{"compound": "OSV", "space_group": "Cmmm", "system": "pressurized to 8 GPa", "method": "GGA-PBE", "average DOS within approximately ±0.2 eV of the Fermi level [states/eV per atom]": 0.483, "degree of spin polarisation around EF [%]": 48.92}
{"compound": "CuNiS2Se2", "space_group": "P2/m", "system": "+1.5% strain applied along the [001] axis", "method": "GGA-PBE", "average DOS within approximately ±0.2 eV of the Fermi level [states/eV per atom]": 0.579}